Calculated properties

bare Ru(0001), reaction C5H14NSi* + H2 → SiMe3(NMe2) + H* at a full inhibitor layer of (dimethylamino)trimethylsilane (bound by SiMe3(NMe2) → SiC5H14N* + ½ H2; 1.9 per nm²), 1.57 nm² cell by optB88-vdW//r²SCAN+rVV10 (remark: r2SCAN+rVV10 missed its lab check on layers' densities and losses; a barrierless path may exist; includes a rearrangement of the surface; the adsorbed molecule has a nearly broken bond) → ETS − EIS, with the adsorbed state as initial state (IS) 0.21 eV
underdense amorphous InGaZnO4 of density 5.53 g/cm³, O atom (neighbours Ga at 1.86 Å (which has 4 O), Ga at 1.94 Å (4 O), In at 2.06 Å (5 O); 2.79 Å from the defect) at interstitial H (charge -1; as H on metal; nearest metals Ga at 1.6 Å, Zn at 1.7 Å, Ga at 3.1 Å, Ga at 3.1 Å and Ga at 3.1 Å) by LAK ΔSCF on r²SCAN geometries (remark: not checked against measurements; a learned potential made the glass; usually not the lowest form at this charge; without the cell's charged background, about 0.2 eV higher per unit of positive charge) → O 1s XPS binding energy shift vs. the mean over O atoms in the defect-free film -0.17 eV
transition state for gas-phase ligand exchange between ZrCl4 and SiH2I2 to give ZrCl3I and SiH2ClI, singlet path by ωB97X-D3(BJ) → Si···Cl separation in the nascent bond 2.31 angstrom, MBO of the forming Si–Cl bond 0.67
gas-phase reaction Rh(dmap)3 → Rh(dmap)2 + dmap, dmap: 1-dimethylamino-2-propoxo by a collision-limit estimate on PBE0-D3(BJ) (remark: not checked against measurements) → log10 of the upper-bound first-order rate constant (s⁻¹) in the high-pressure limit at 200 °C 4.2, log10 of the upper-bound first-order rate constant (s⁻¹) in the high-pressure limit at 300 °C 7.5, log10 of the upper-bound first-order rate constant (s⁻¹) in the high-pressure limit at 400 °C 9.7
gas-phase reaction In(dmap)3 + H2O → In(OH)(dmap)2 + Hdmap, dmap: 1-dimethylamino-2-propoxo by PBE0-D3(BJ) (remark: not checked against measurements; the saddle lies below the separated products; the reactants first form a complex; the barrier from the reactants' complex may be much higher) → enthalpy of activation at 298 K (one step, relative to separated reactants) -16.9 kJ/mol, single-step activation entropy from isolated reactants at T = 298 K, p = 1 bar -169 J/(mol K)
Si2Cl6 adsorbed on the amorphous HfO2 surface carrying 6.7 OH per square nanometre, coverage 0.84 per nm², intact by rev-vdW-DF2//r²SCAN+rVV10 (remark: not checked against measurements; one small patch, and a learned potential made the glass; at best metastable, as a reacted form is lower in r2SCAN+rVV10) → energy of adsorption, negative when adsorption is favorable -1.42 eV
aqueous Si–Ge cleavage reaction between OH⁻ and Si(OSiH3)(GeH3)2-GeH3 (a molecular model of SiGe with a native oxide overlayer), 3 further explicit waters, etchant at 1 mol/L, associative path by B3LYP-D4/C-PCM (remark: this method missed its lab check; rough, as its top isn't a saddle; ωB97M-V's barriers for Ge and SiGe are far above those from measured etch rates) → ΔG at 25 °C from the lower to the upper of the two points defining the ωB97M-V barrier 36.2 kJ/mol
the reaction AlCl3* → AlCl2* + Cl* on Al-terminated RuAl(100) by RPBE//rev-vdW-DF2 (remark: this method puts whole depositions too far uphill) → ΔE of reaction with adsorbates at infinite separation 0.34 eV
gaseous LaCp3⁻, doublet, anion of: tris(cyclopentadienyl)lanthanum by ωB97X-D3(BJ) → La partial atomic charge (Hirshfeld) 0.42 e, partial charge per Cp ligand (Hirshfeld) -0.47 e, Hirshfeld spin population on the La atom 0.63, Hirshfeld spin population on each cyclopentadienyl ligand 0.12
Al(C2H5)2Cl on Al-terminated Al3Ta(110) by optB88-vdW//rev-vdW-DF2 (remark: the same calculation in rev-vdW-DF2 missed its lab check on binding energies; some starts fell apart, so it may be short-lived) → ΔG_ads (harmonic approximation, 200 °C, 10 Pa) -0.27 eV, ΔG_ads (harmonic approximation, 300 °C, 10 Pa) 0.02 eV, ΔG_ads (harmonic approximation, 400 °C, 10 Pa) 0.30 eV
gas-phase reaction SiH3(NsBu2) + H2O → SiH3(OH) + HNsBu2 by transition-state theory on ωB97M(2)//PBE0-D3(BJ) (remark: not checked against measurements; the barrier from the reactants' complex may be much higher) → base-10 logarithm of the per-molecule reaction rate in s⁻¹ at 200 °C and p(co-reactant) = 100 Pa -6.9, base-10 logarithm of the per-molecule reaction rate in s⁻¹ at 300 °C and p(co-reactant) = 100 Pa -5.4, base-10 logarithm of the per-molecule reaction rate in s⁻¹ at 400 °C and p(co-reactant) = 100 Pa -4.4
gas-phase dissociative ionization e⁻ + Sn(nBu)Cl2 → SnCl2 + nBu⁺ (rearranged) + 2 e⁻ by ωB97M-V//ωB97X-D3(BJ) (remark: not checked against measurements) → thermodynamic energy threshold E_thr at 0 K 7.86 eV
subsurface P interstitial at the Al-terminated θ-CuAl2(001) surface, 1.4 P atoms/nm², most stable site 2.15 to 4.3 Å deep by BEEF-vdW on rescaled rev-vdW-DF2 geometries (remark: the same calculation in rev-vdW-DF2 missed its lab check on pure metals; a whole plane shifted sideways, so it may depend on the slab's size; metastable, as a structure with a displaced host atom lies lower) → energy change on absorbing one phosphorus atom from PH3 gas, leaving 3/2 H2 in the gas phase (negative if energy is released) 1.24 eV, energy with respect to surface-adsorbed P 2.65 eV
pristine Mo(110), bis(acetylacetonato)dioxomolybdenum adsorbed on a full inhibitor layer of butanethiol (bound by BuSH → C4H9S* + ½ H2; 5.9 per nm²), less one molecule per cell,, 1.54 nm² cell by optB88-vdW//r²SCAN+rVV10 (remark: not checked against measurements) → molecular adsorption energy (negative if bound) -0.99 eV
amorphous In-Ga-Zn oxide (In:Ga:Zn = 3:1:1), O atom (bonded to 1 In and 2 Ga at 1.84 to 2.19 Å), defect-free, quenched sample 2 by HSE06 on r²SCAN geometries (remark: such values missed their lab check; a learned potential made the glass) → ¹⁷O NMR quadrupolar coupling parameter C_Q 3.94 MHz
a-InGaZnO (In:Ga:Zn = 2:1:1), O atom (bonded to 3 In and 1 Ga at 2.10 to 2.25 Å), defect-free, quenched sample 2 by LAK on r²SCAN geometries (remark: such values missed their lab check; a learned potential made the glass) → ¹⁷O NMR quadrupolar coupling parameter C_Q 1.74 MHz
amorphous In-Ga-Zn oxide (In:Ga:Zn = 1:3:6), Zn atom (neighbours O at 1.90, 1.90, 2.04 and 2.19 Å; nearest metal Ga at 2.82 Å; 2.99 Å from the defect) at interstitial H (charge +1; as a hydroxyl; nearest metals Zn at 2.5 Å, Zn at 2.5 Å, In at 2.7 Å, Ga at 2.9 Å and Zn at 3.0 Å) by LAK ΔSCF on r²SCAN geometries (remark: not checked against measurements; a learned potential made the glass; the structure isn't a minimum in HSE06; without the cell's charged background, about 0.2 eV higher per unit of positive charge) → Zn 2p XPS binding energy shift vs. the mean over Zn atoms in the defect-free film 0.30 eV
periclase (MgO), B_Mg–F_O, charge +1, Cs symmetry, local vibrational mode: the highest of 3, mainly a stretch of O-B by r²SCAN → kinetic energy distribution (KED) fraction for the B atom in the defect 0.67, fractional contribution to the kinetic energy of the mode from one oxygen atom located 1.52 Å from the defect boron 0.17, kinetic energy distribution (KED) fraction for the more strongly contributing of 2 O atoms located 1.55 Å from the defect B 0.03, fraction of the mode's kinetic energy on an O atom 1.55 Å from the defect's B (smaller fraction of 2 such atoms) 0.03, vibration angle of the defect's B atom from a ⟨100⟩ direction 9 deg
AlRe2 [I4/mmm], Re randomly substituted for Al, 6.2 per 100 lattice sites, or 19% of the Al sites by LDA on PBEsol geometries → density of states at the Fermi level 0.45 states/(eV atom)
isolated neutral B–Tl atom pair, lowest electronic state found by scalar-relativistic r²SCAN → splitting between the two lowest-energy electron configurations found (R = 0.5 Å) 0.79 eV, splitting between the two lowest-energy electron configurations found (R = 2 Å) 0.62 eV
gas-phase reaction BiMe2(OEt) → BiMe2 + OEt by PBE0-D3(BJ) → initial-state Bi-O bond length for the ligand that is lost 2.078 angstrom, total bond order to the leaving ligand (Wiberg-Mayer analysis) 0.73, reciprocal of the compliance constant of the bond that breaks 254 N/m, net charge on the dissociating ligand in the undissociated reactant from Bader analysis -0.61 e, non-ZPE-corrected dissociation energy to fragments in their unrelaxed geometries 268 kJ/mol
β-Si3N4, Si_N–O_i, charge 0, spin 1/2, on the N site with 3 Si at a mean 1.74 Å, about C1 symmetry, nucleus: N with 3 Si at 1.72 to 1.75 Å, 3.33 Å from the atom with the most spin by DD-PBE0 on HSE06 geometries (remark: this charge is never the stable one) → ¹⁴N isotropic hyperfine coupling constant 3.62 MHz, ¹⁴N anisotropic hyperfine constant b (A∥ = a + 2b) 1.19 MHz, ¹⁴N nuclear quadrupole coupling constant -2.30 MHz, net spin within the atom's Voronoi cell 0.031 electrons
wurtzite CoO(0001) with 5.7 bridging OH per nm² (a model of cobalt's native oxide), Mo(CO)6 adsorbed, 1.40 nm² cell, gas at 10 Pa by transition-state theory on rev-vdW-DF2//r²SCAN+rVV10 (remark: not checked against measurements; this method nearly closes the oxide's gap) → log10 of the fractional coverage of physisorbed or chemisorbed intact molecules in equilibrium with the gas at 250 °C, not counting reactions -10.0
pristine Cu(111), reaction [C5H9O2]* + Hf(NMe2)4 → NMe2* + [C5H9O2]Hf(NMe2)3* (Hf(NMe2)4 = tetrakis(dimethylamido)hafnium) at a full inhibitor layer of pivalic acid (bound by tBuCOOH → C5H9O2* + ½ H2; 3.4 per nm²), less one molecule per cell,, 1.48 nm² cell, gas at 10 Pa by transition-state theory on optB88-vdW//r²SCAN+rVV10 (remark: not checked against measurements; a product has no bond to the surface, and might desorb; an unconfirmed saddle; the product can fall back, so it assumes a further step that takes 1 s; with estimated vibrations) → log10 of the net turnover frequency in s⁻¹ at 150 °C, neglecting competing reactions -6.2, log10 of the net turnover frequency in s⁻¹ at 250 °C, neglecting competing reactions -6.1, log10 of the net turnover frequency in s⁻¹ at 350 °C, neglecting competing reactions -6.3